Calculated properties

Mo(s) formation from MoO2Br2(g) and 3 CH3CH(CH3)OH(g) with 3 CH3C(CH3)O(g), 2 HBr(g) and 2 H2O(g) as by-products; r²SCAN+rVV10//rev-vdW-DF2 (remark: this method missed its lab check, putting depositions too far uphill); electronic energy change of the reaction, ΔE 3.03 eV; Gibbs free energy of reaction at 200 °C and 1 bar partial pressure of each gas 0.39 eV; Gibbs free energy of reaction at 300 °C and 1 bar partial pressure of each gas -0.08 eV; Gibbs free energy of reaction at 400 °C and 1 bar partial pressure of each gas -0.54 eV
reaction Ru(CH2CHCHCH2)(PhEt)(g) + 11/2 O2(g) → Ru(s) + PhEt(g) + 4 CO2(g) + 3 H2O(g), PhEt: ethylbenzene; optB88-vdW//rev-vdW-DF2 (remark: this method missed its lab check, putting depositions too far uphill); electronic energy change of the reaction, ΔE -24.36 eV; Gibbs free energy of reaction at 200 °C and 1 bar partial pressure of each gas -25.22 eV; Gibbs free energy of reaction at 300 °C and 1 bar partial pressure of each gas -25.43 eV; Gibbs free energy of reaction at 400 °C and 1 bar partial pressure of each gas -25.64 eV